Calculated properties

Q: What does PET-OMat-S (machine-learned potential) give for hexagonal CoZn [P63/mmc, #194]?
A: The lowest zone-center optical phonon frequency (negative if imaginary) is 89.12 cm⁻¹.

Q: What does PET-OMat-S (machine-learned potential) give for tetragonal HfTaNbC3 [I4mm, #107]?
A: The lowest zone-center optical phonon frequency (negative if imaginary) is 135.9 cm⁻¹.

Task: estimate the MACE-MPA-0 (machine-learned potential) result for monoclinic Ti2Ni2GeSi [P21/m, #11].
Answer: lowest zone-center optical phonon frequency (negative if imaginary) 101.1 cm⁻¹

Q: What does PET-OMat-S (machine-learned potential) give for trigonal PdNiIn3 [P3m1, #156]?
A: The lowest zone-center optical phonon frequency (negative if imaginary) is 88.04 cm⁻¹.

Task: estimate the DFT-PBE result for hexagonal TiCu [P-6m2, #187].
Answer: lowest zone-center optical phonon frequency (negative if imaginary) 117.5 cm⁻¹

Q: What does EAM (force field) give for tetragonal FeCu [P4/mmm, #123]?
A: The lowest zone-center optical phonon frequency (negative if imaginary) is 169.4 cm⁻¹.

Task: estimate the DFT-PBE result for monoclinic Ba2MnO3 [C2/c, #15] (remark: not the ground state).
Answer: lowest zone-center optical phonon frequency (negative if imaginary) 50.92 cm⁻¹

Q: What does PW91 give for rhombohedral In2PSb [R3m, #160]?
A: The lowest zone-center optical phonon frequency (negative if imaginary) is 41.46 cm⁻¹.

Task: estimate the DFT-PBE result for orthorhombic Ta2AsP [Imm2, #44].
Answer: lowest zone-center optical phonon frequency (negative if imaginary) 126.4 cm⁻¹

Task: estimate the DFT-PBEsol result for orthorhombic SnSi5 [Imm2, #44].
Answer: lowest zone-center optical phonon frequency (negative if imaginary) 83.97 cm⁻¹

Q: What does PET-OMat-S (machine-learned potential) give for rhombohedral PbSnSTe [R3m, #160]?
A: The lowest zone-center optical phonon frequency (negative if imaginary) is 29.24 cm⁻¹.

Task: estimate the DFT-PBEsol result for orthorhombic TaNbN2 [Imm2, #44].
Answer: lowest zone-center optical phonon frequency (negative if imaginary) 236.0 cm⁻¹

Task: estimate the DFT-PBEsol result for rhombohedral Cu2ZrWO6 [R-3, #148].
Answer: lowest zone-center optical phonon frequency (negative if imaginary) 49.12 cm⁻¹

Task: estimate the DFT-PBE result for monoclinic PtPdSi2 [P21/m, #11].
Answer: lowest zone-center optical phonon frequency (negative if imaginary) 58.73 cm⁻¹

Task: estimate the DFT-PBEsol result for monoclinic WMoSi4 [C2/m, #12].
Answer: lowest zone-center optical phonon frequency (negative if imaginary) 163.5 cm⁻¹

Task: estimate the DFT-PBE result for tetragonal WMnAs [P4/nmm, #129].
Answer: lowest zone-center optical phonon frequency (negative if imaginary) 92.47 cm⁻¹

Task: estimate the PET-OMat-S+D3(BJ) (machine-learned potential) result for ScInGaN3 [P3m1].
Answer: lowest zone-center optical phonon frequency (negative if imaginary) 108.7 cm⁻¹

Task: estimate the Stillinger-Weber (force field) result for trigonal Cd2HgS2Te [P3m1, #156].
Answer: lowest zone-center optical phonon frequency (negative if imaginary) 47.77 cm⁻¹

Task: estimate the PET-OMAD-S (machine-learned potential) result for hexagonal TiMoN2 [P-6m2, #187].
Answer: lowest zone-center optical phonon frequency (negative if imaginary) 229.6 cm⁻¹

Q: What does PBE+D3(BJ) give for WMoO4 [Cm]?
A: The lowest zone-center optical phonon frequency (negative if imaginary) is 191.0 cm⁻¹, the average ε∞ is 9.346 and the n_avg (long-wavelength limit, mean over directions) is 3.057.

Q: What does DFT (LDA) give for rhombohedral VGe2Sb [R3m, #160]?
A: The lowest zone-center optical phonon frequency (negative if imaginary) is 86.18 cm⁻¹.

Task: estimate the DFT-PBEsol result for hexagonal FePd [P63/mmc, #194].
Answer: lowest zone-center optical phonon frequency (negative if imaginary) 72.88 cm⁻¹

Q: What does DFT-PBEsol give for orthorhombic NaGeNO [Pca21, #29]?
A: The lowest zone-center optical phonon frequency (negative if imaginary) is 110.7 cm⁻¹.

Task: estimate the MACE-MPA-0 (machine-learned potential) result for rhombohedral CoAuIn4 [R-3m, #166].
Answer: lowest zone-center optical phonon frequency (negative if imaginary) 58.23 cm⁻¹